{"compound": "anatase TiO2:Sn (1 Sn_Ti per 8 f.u.)", "system": "fully optimized at 0 GPa, space group P-42m, anatase prototype axes, a ≤ b", "method": "PBEsol on r2SCAN+rVV10 geometries", "remark": "not checked against measurements", "mean Born effective charge of Ti along a [e]": 6.35, "mean Born effective charge of Ti along b [e]": 6.35, "mean Born effective charge of Ti along c [e]": 5.52, "mean Born effective charge of Sn along a [e]": 4.75, "mean Born effective charge of Sn along b [e]": 4.75, "mean Born effective charge of Sn along c [e]": 4.82}
{"compound": "clean (0001) facet of Ru", "system": "reaction Ru(tmm)(CO)3 → Ru(tmm)(CO)2* + CO* (Ru(tmm)(CO)3 = tricarbonyl(trimethylenemethane)ruthenium) at a full inhibitor layer of HCOOH (bound by HCOOH → CHO2* + ½ H2; 7.6 per nm²), 1.57 nm² slab cell, gas phase at 10 Pa", "method": "transition-state theory on rev-vdW-DF2//r2SCAN+rVV10", "remark": "not checked against measurements; the inhibitors move aside, over an unknown barrier; with estimated vibrations", "log10 of the net rate per site in s⁻¹, ignoring competing reactions (150 °C)": -23.0, "log10 of the net rate per site in s⁻¹, ignoring competing reactions (250 °C)": -18.9, "log10 of the net rate per site in s⁻¹, ignoring competing reactions (350 °C)": -16.3}
{"compound": "a-Ga-Zn-O (cation ratio Ga:Zn = 2:1)", "system": "Ga atom (neighbours O at 1.86, 1.89, 1.95, 1.95 and 1.99 Å; nearest metal Ga at 2.81 Å; 4.81 Å from the defect) at an O vacancy (charge +1; the missing O was bonded to 2 Ga and 1 Zn; nearest metals Zn at 1.9 Å, Ga at 2.1 Å, Ga at 2.3 Å, Ga at 3.5 Å and Zn at 3.8 Å)", "method": "HSE06 on r2SCAN geometries", "remark": "a learned potential made the glass; this form is never the stable one in HSE06", "net s spin on the atom (in its PAW sphere) [electrons]": 0.002, "net p spin on the atom (in its PAW sphere) [electrons]": 0.002, "net d spin on the atom (in its PAW sphere) [electrons]": 0.001}
{"compound": "gas-phase reaction S(NEt2)2 → S(NHEt)(NEt2) + C2H4", "method": "PBE0-D3(BJ)", "remark": "not checked against measurements", "activation enthalpy at 298 K (one step) [kJ/mol]": 273.5, "activation entropy at 298 K and 1 bar (one step) [J/(mol K)]": -5}
{"compound": "CuInP2S6 monolayer (CuInP2S6-type)", "system": "-4% in-plane biaxial strain, coherent polarization reversal, lattice parameters held fixed", "method": "r2SCAN+rVV10", "remark": "not checked against measurements", "switching barrier [meV per 10-atom cell]": 86.85}
{"compound": "tetragonal PbTiO3 with N replacing O at the 180° domain wall on (100)", "system": "coherently strained on SrTiO3, defect in the -1 charge state at (0.5, 0, 0.5) of the non-polar reference cell, areal defect density on the wall 1/65 Å⁻², flat-wall migration", "method": "r2SCAN+rVV10", "remark": "not checked against measurements; uncorrected for its images' field, which can attract the wall", "barrier for the wall to step through the defect (easier direction) [eV]": 0.314, "barrier for the wall to step through the defect (harder direction) [eV]": 0.314, "highest overall climb for the wall to pass the defect (easier direction) [eV]": 0.360, "highest overall climb for the wall to pass the defect (harder direction) [eV]": 0.361}
{"compound": "amorphous indium gallium zinc oxide with an atomic ratio of In:Ga:Zn = 3:1:2", "system": "O atom (bonded to 2 In and 2 Zn; 2.97 Å from the defect) at interstitial H (charge -1; as a hydroxyl; nearest metals Zn at 2.3 Å, Zn at 2.5 Å, In at 2.6 Å, In at 2.6 Å and In at 2.9 Å)", "method": "DFT-r2SCAN", "remark": "such values missed their lab check; a learned potential made the glass; it may ionize in a larger cell; metals trap two of the electrons, and in HSE06 such forms are almost never as stable as charge +1; the sign means little, as η is near 1", "quadrupole coupling C_Q of ¹⁷O [MHz]": -2.45, "field-gradient asymmetry η": 0.97}
{"compound": "gallium-doped tetragonal Hf0.5Zr0.5O2 (space group P42/nmc) with Ga on 6.25% of its cation sites and compensating vacancies on 1.56% of its O sites", "system": "Hf15Zr15Ga2O63 SQS supercell, one configuration, matched to the polar phase's (001) plane at 0% biaxial strain, own lowest-energy orientation", "method": "r2SCAN+rVV10", "remark": "the tetragonal cell is distorted, and is tetragonal only on average", "volume per cation site [Å³]": 33.36, "mean in-plane stress (positive if tensile) [GPa]": 0.6}
{"compound": "Al(Me-amd) adsorbed on Al-terminated θ-CuAl2(001) precovered with 8.2 N per nm²", "system": "1.46 nm² cell, Me-amd: N,N'-dimethylacetamidinate", "method": "optB88-vdW//rev-vdW-DF2", "remark": "the same calculation in rev-vdW-DF2 missed its lab check on clean surfaces; the surface itself rearranges; the search may have missed a lower arrangement of the layer; may include a further rebuilding of the surface", "formation energy (against Al(s), CH4(g), NH3(g) and H2(g)) [eV]": 2.34}
{"compound": "AlMe2Cl adsorbed on Si0.5Ge0.5(100)-(2×1), with one Cl on each dimer atom", "system": "adsorbed as the whole molecule, 0.82 per square nanometre", "method": "RPBE-D3//r2SCAN+rVV10", "remark": "not checked against measurements; one random arrangement of the alloy; counts from the monomer, though the vapour can be largely dimers; at best metastable, as a reacted form is lower in r2SCAN+rVV10", "adsorption energy (negative if bound) [eV]": -0.30}
{"compound": "slab of Si(100)-(2×1) with each dimer atom capped by one H and HCl subsequently added at an areal density of 0.8 nm⁻²", "system": "recoil ejection of H from the surface, primary knock-on atom H, 0.49 Å deeper than the outermost atom, 1 H–Si bond to the slab, directed along the normal toward vacuum, 1.18 nm² cell, 0 K", "method": "DFT-r2SCAN", "remark": "this method missed its lab check on differences between elements' cohesive energies", "frozen-atom removal energy (to take neutral H far away with every atom frozen) [eV]": 3.50}
{"compound": "hydrolytic cleavage by liquid water of the Si–N bond in Si(OSiH3)2(OH)-NHSiH3 (a molecular model of SiO_xN_y)", "system": "associative pathway in pure water, 3 extra explicit H2O", "method": "PBE0-D3(BJ)/SMD//B3LYP-D4", "remark": "this method missed its lab check; the change with temperature is unreliable; ωB97M-V's Si-N barriers are far below those from measured etch rates", "log10 of the Eyring rate per bond in s⁻¹ (80 °C, in pure water)": -0.1, "log10 of the Eyring rate per bond in s⁻¹ (160 °C, in pure water)": 0.3}
{"compound": "fluorine incorporated in place of oxygen in an amorphous InGaZnO4 network quenched at 3 kelvin per picosecond", "system": "on the oxygen site formerly bound to gallium at 1.88 Å, zinc at 2.02 and 2.10 Å and indium at 2.29 Å", "method": "DFT-HSE06", "remark": "a learned potential made the glass; not checked against measurements; one site in one model; the ion has left its site, so it's more like an interstitial near a neutral vacancy", "transition level below conduction band (+1/-1) [eV]": -0.75}
{"compound": "AlAs", "space_group": "F-43m, cubic", "system": "Be_Al at the (110) APB, laterally displaced from the ideal structure, net charge -1 e (e > 0)", "method": "HSE06 on r2SCAN geometries", "remark": "not checked against measurements", "segregation energy (on the site nearest the fault plane, negative if bound) [eV]": 0.153, "segregation energy (on the lowest site near the fault, negative if bound) [eV]": -0.010}
{"compound": "ZrCl4 on pristine cubic (bixbyite) Y2O3(111)", "system": "adsorbed as the whole molecule, 0.52 per square nanometre", "method": "r2SCAN+rVV10", "shortest bond from adsorbate Cl to surface Y [Å]": 2.87, "shortest bond from adsorbate Zr to surface O [Å]": 1.88, "largest change in Zr-Cl bond length on adsorption [Å]": 0.235}
{"compound": "TiN(111), with a full layer of O in the places of the next N, and H on one O in three versus methylated amorphous SiO2 (a model of SiOCH), with 2.8 Si-CH3 and 1.4 OH per nm²", "system": "initial uptake of bis(ethylcyclopentadienyl)ruthenium with no inhibitor, gas-phase precursor at a pressure of 10 Pa", "method": "transition-state theory on rev-vdW-DF2//r2SCAN+rVV10 (no better than guessing on published processes)", "remark": "this method missed its lab check on sticking probabilities; first steps on ideal surfaces, not a film's selectivity; one patch of a glass that a learned potential made; the slab may have a lower form; this approach missed its lab check on selectivity; uptake on SiOCH may be too high; uptake on oxidised TiN is rough", "log10 of the uptake rate on oxidised TiN over that on SiOCH (250 °C)": 2.3, "log10 of the uptake rate on oxidised TiN over that on SiOCH (350 °C)": 1.3}
{"compound": "amorphous indium gallium zinc oxide with an atomic ratio of In:Ga:Zn = 4:1:1", "system": "O atom (bonded to 2 In and 1 Ga; 3.38 Å from the defect) at interstitial H (charge -1; as a hydroxyl; nearest metals Zn at 2.2 Å, In at 2.4 Å, In at 2.6 Å, Ga at 2.7 Å and Zn at 3.2 Å)", "method": "LAK on r2SCAN geometries", "remark": "such values missed their lab check; a learned potential made the glass; the structure isn't a minimum in HSE06; metals trap two of the electrons, and in HSE06 such forms are almost never as stable as charge +1; includes a lasting rearrangement of the glass", "quadrupole coupling C_Q of ¹⁷O [MHz]": 4.56}
{"compound": "dissociative ionization of gaseous GaCl2(AsH3) into GaCl(AsH3) + Cl⁺ + 2 e⁻ by electron impact", "method": "CCSD(T)//ωB97X-D3(BJ)", "remark": "not checked against measurements", "thermochemical threshold energy at 0 K [eV]": 15.10}
{"compound": "baddeleyite-type HfO2", "system": "Va_Hf–Si_Hf, charge -3, spin 1/2, about C1 symmetry, nucleus: O with 2 Hf at 2.11 to 2.21 Å, with the most spin", "method": "DD-PBE0 on HSE06 geometries", "isotropic ¹⁷O hyperfine coupling a [MHz]": -40.5, "axial ¹⁷O hyperfine coupling b (A∥ = a + 2b) [MHz]": -129, "quadrupole coupling eQVzz/h of ¹⁷O [MHz]": -15.2, "net spin on the atom (in its Voronoi cell) [electrons]": 0.881}
{"compound": "AlIr", "space_group": "Pm-3m, cubic", "system": "S_i, most favorable position, S surrounded by 2 Al and 3 Ir atoms, with respect to S in gaseous S2", "method": "RPBE on rescaled r2SCAN geometries", "remark": "not checked against measurements; the real crystal is probably full of vacancies, unlike this ideal one; the small cell strains the interstitial, raising its energy", "solution energy (without zero-point energy) [eV]": 5.68, "solution energy (with zero-point energy from r2SCAN) [eV]": 5.73}
{"compound": "amorphous In-Ga-Zn oxide (In:Ga:Zn = 1:3:6)", "system": "Ga atom (with a share of the trapped electrons; neighbours O at 1.83, 1.86 and 2.04 Å; nearest metal Ga at 2.41 Å; 1.7 Å from the defect) at an O vacancy holding one H (charge -1; as H on metal; the missing O was bonded to 1 In, 2 Ga and 1 Zn; nearest metals Ga at 1.7 Å, Ga at 1.7 Å, Zn at 1.9 Å, In at 2.6 Å and Ga at 3.2 Å)", "method": "r2SCAN ΔSCF", "remark": "not checked against measurements; a learned potential made the glass; metals trap two of the electrons, and in HSE06 such forms are almost never as stable as charge +1; without the cell's charged background, about 0.2 eV higher per unit of positive charge", "core-level Ga 2p binding-energy shift (relative to its element's mean in the defect-free film) [eV]": -0.62}
{"compound": "dissociation of GeF2(OH)2⁺ into GeF2(OH) and OH⁺ in the gas phase", "method": "ωB97M-V//ωB97X-D3(BJ)", "remark": "not checked against measurements", "dissociation energy at 0 K [eV]": 5.37}
{"compound": "clean AlN(10-10) slab", "system": "N atom (in C4H13N2Si; bonded to 2 C and Si, and to Al of the surface) of reacted SiH(NMe2)3 (split into C4H13N2Si (on Al and N) and C2H6N (on Al)), adsorbed at an areal density of 1.08/nm²", "method": "HSE06 ΔSCF on r2SCAN+rVV10 geometries", "remark": "its lab check passed, but had no case like this; other products may be lower", "core-level N 1s binding energy (from the vacuum level of the adsorbate-free surface, calibrated to one measured line) [eV]": 404.38, "core-level N 1s binding-energy shift (relative to the substrate's own line) [eV]": 3.26}
{"compound": "Hf0.5Zr0.5O2:Gd (Pca2₁, 6.25% cation-site substitution, 1.56% of O sites vacant for charge balance)", "system": "uniform switching with polar-spacer interchange, (111) film, ε_biax = -1%, one quasirandom Hf15Zr15Gd2O63 cell", "method": "r2SCAN+rVV10", "remark": "not checked against measurements", "switching barrier [meV per formula unit]": 49.5, "energy of the reversed state relative to the start, with the dopants left in place [meV per formula unit]": 20.0, "spontaneous polarization (half the charge switched along c) [μC/cm²]": 51.1, "spontaneous polarization (normal to the film) [μC/cm²]": 30.1}
{"compound": "bixbyite In2O3", "space_group": "Ia-3", "system": "N on O's site next to N on O's site, charge +3, spin 1/2, about C1 symmetry, nucleus: N with 1 N at 1.18 Å and 2 In at 2.40 to 2.45 Å, part of the defect and with the most spin", "method": "r2SCAN on HSE06 geometries", "remark": "in a test radical the isotropic part was over 25% off the all-electron value", "isotropic ¹⁴N hyperfine coupling a [MHz]": 17.2, "axial ¹⁴N hyperfine coupling b (A∥ = a + 2b) [MHz]": 23.9}
{"compound": "a-SiCN:H (21 at.% H, Si46N32C26H28)", "system": "one NH3 molecule, at the minimum-energy site of one simulation cell, centre 0.4 Å from the closest atom of the guest-free glass, closest contact N···Si = 1.86 Å", "method": "rev-vdW-DF2 on r2SCAN+rVV10 geometries", "remark": "not checked against measurements; the glass is a bond-switching model; bonds of the glass change; for the intact gas, which may also react with the glass; counted from a lower form of the glass", "solution energy (from the free gas, negative if bound) [eV]": -1.60}
{"compound": "interstitial H near the interface of SiO2 on the polar faces of 4H-SiC", "system": "4.1 Å into the amorphous SiO2 from interface 2, the C face, (000-1), of 4H-SiC against SiO2, bonded to 1 O at charge +1, bonded to 1 Si at charge -1", "method": "DFT-r2SCAN", "remark": "one site in one model; one charge is only metastable; the same calculation in HSE06 missed its lab check", "transition level above valence band of 4H-SiC (+1/0) [eV]": 3.23}
{"compound": "bare Rh(111)", "system": "O atom (in O3Ru; bonded to Ru) of reacted RuO4 (split into O3Ru (on Rh) and O (on Rh)), coverage 1.01 per nm²", "method": "r2SCAN on r2SCAN+rVV10 geometries", "remark": "other products may be lower", "Bader charge of O (ground state) [e]": -0.61, "Bader charge of O (with the core hole, counting its charge) [e]": -0.51, "adsorbate's gain of Bader electrons with the core hole (which overstates the charge transfer)": 0.94}
{"compound": "gas-phase dissociative electron attachment e⁻ + Y(MeCp)2 → Y(MeCp)⁻ + MeCp", "method": "B2GP-PLYP-D3(BJ)//ωB97X-D3(BJ)", "remark": "not checked against measurements; spin-contaminated", "thermochemical threshold energy at 0 K [eV]": 3.91}
{"compound": "Cu3SbS4", "space_group": "Pmn21", "system": "r2SCAN structure, axes c < b < a", "method": "LAK", "remark": "its Fermi surface is small, so slight doping could change this greatly; it has a gap, or nearly one, in some functional, so may be no metal", "ballistic conductance per area (across the (001) plane) [×10¹⁵ S/m²]": 0.00160, "ballistic conductance per area (across the (100) plane) [×10¹⁵ S/m²]": 0.00193, "ballistic conductance per area (across the (010) plane) [×10¹⁵ S/m²]": 0.00169, "ballistic conductance per area (across the (110) plane) [×10¹⁵ S/m²]": 0.00181, "ballistic conductance per area (across the (101) plane) [×10¹⁵ S/m²]": 0.00171, "ballistic conductance per area (across the (011) plane) [×10¹⁵ S/m²]": 0.00163}
{"compound": "bare β-Si3N4(0001)", "system": "O atom (bonded to 2 Si of the surface) of reacted O3 (split into O (on Si) and O2 (on N and Si)), coverage 0.67 per nm²", "method": "r2SCAN on r2SCAN+rVV10 geometries", "remark": "the surface is metastable, as it has a lower form; other products may be lower", "Bader charge of O (ground state) [e]": -1.61, "Bader charge of O (with the core hole, counting its charge) [e]": -0.92, "adsorbate's gain of Bader electrons with the core hole (which overstates the charge transfer)": 0.31}
{"compound": "clean Mo(110) vs. amorphous SiO2 with 4.1 OH/nm²", "system": "initial uptake of bis(tert-butylimido)bis(dimethylamido)molybdenum after the inhibitor pyridine (100 Pa; a layer with a one-molecule gap in each cell wherever it stays), gas-phase precursor at a pressure of 10 Pa", "method": "transition-state theory on optB88-vdW//r2SCAN+rVV10 (no better than guessing on published processes)", "remark": "r2SCAN+rVV10 missed its lab check on sticking probabilities; first steps on ideal surfaces, not a film's selectivity; one patch of a glass that a learned potential made; the limits are for a further step that takes 1 s or no time; the slab has a lower form; this approach missed its lab check on selectivity; uptake on Mo(110) is rough; uptake on SiO2 may be too high", "lower limit of log10 of the uptake rate on Mo(110) over that on SiO2 (150 °C)": -24.7, "lower limit of log10 of the uptake rate on Mo(110) over that on SiO2 (250 °C)": -22.0, "lower limit of log10 of the uptake rate on Mo(110) over that on SiO2 (350 °C)": -21.3, "upper limit of log10 of the uptake rate on Mo(110) over that on SiO2 (150 °C)": -23.4, "upper limit of log10 of the uptake rate on Mo(110) over that on SiO2 (250 °C)": -20.8, "upper limit of log10 of the uptake rate on Mo(110) over that on SiO2 (350 °C)": -19.1}